DFT results

According to DFT-PBEsol, Mn3CdGe2 (P6/mmm) has a V/N of 15.8 Å^3/atom.

At the PET-MAD-S 1.6 (machine-learned potential) level, Ba2CdS3 (Pnma) (shear strain of +5.4% between the [100] and [001] directions) shows a strain energy of 6.440 meV per atom and a τ_shear of 1.334 GPa.

According to PBEsol+SOC, rhombohedral HoOF has a maximum local spin moment of 3.738 μB and a largest orbital moment magnitude on any atom of 3.516 μB.

According to rev-vdW-DF2, Ba3SSe2 (Immm) (remark: doubtful: it includes the strain energy of another functional's geometry) has a formation energy per atom of -2.18 eV per atom.